DFT results

clean tungsten (110) surface, isopropanol adsorbed, 1.13 nm² supercell; optB88-vdW//r2SCAN+rVV10 (remark: not checked against measurements); non-dissociative adsorption energy (negative if bound) -1.09 eV
amorphous Si3N4 with 4.3 NH2 and 4.3 NH per nm², reaction [C2H3O2]* + HfCpCl3 → Cl* + [C2H3O2]Hf(C5H5)Cl2 (HfCpCl3 = trichloro(cyclopentadienyl)hafnium) at a full inhibitor layer of acetic acid (bound by AcOH + NH2* → C2H3O2* + NH3; 4.3 per nm²), less one molecule per cell,, 1.16 nm² cell; r2SCAN+rVV10 (remark: one patch of a glass that a learned potential made; the slab has a lower form); length of the reacting Hf–O bond in the transition-state structure 2.26 Å; length of the reacting Cl–Si bond in the transition-state structure 2.33 Å; length of the reacting Hf–Cl bond in the transition-state structure 2.60 Å; length of the reacting O–Si bond in the transition-state structure 2.23 Å
Si(111) with one H on each top Si atom, etch step (*Si)SiH3 + HF(g) → *SiH + SiH3F(g) (HF breaking the last Si-Si back bond), 1.15 nm² surface cell; r2SCAN+rVV10; length of the newly formed Si-H bond in the product 1.50 Å
zinc blende GaN with Zn on 4.17% of the cation sites and Zr on 4.17% of the cation sites, stress-free, one quasi-random Ga44Zn2Zr2N48 cell; DFT-PBEsol (remark: not checked against measurements); lattice parameter a 4.522 Å